Simulation summary

Within r2SCAN on r2SCAN+rVV10 geometries, a C atom (bonded to 3 C and N) of intact adsorbed tBuNH2 on adsorbate-free Si(100) with buckled Si-Si dimers in a p(2×2) arrangement (adsorbed at an areal density of 0.85/nm²) is found to have a Bader atomic charge q(C) in the electronic ground state of 0.29 e, a net Bader charge of the core-ionized carbon atom, core-hole charge included of -0.75 e and a change in adsorbate Bader electron population from the ground state to the core-hole state (overestimates electron transfer) of 0.20. A C atom (bonded to 3 H and C) of intact adsorbed Si(nPr)Cl3 on bare Ru(0001) slab (adsorbed at an areal density of 0.99/nm²) was studied in r2SCAN on r2SCAN+rVV10 geometries (remark: at best metastable, as a reacted form is lower), where its Bader atomic charge q(C) in the electronic ground state equals 0.02 e, its net Bader charge of the core-ionized carbon atom, core-hole charge included equals -1.10 e and its change in adsorbate Bader electron population from the ground state to the core-hole state (overestimates electron transfer) equals 0.36.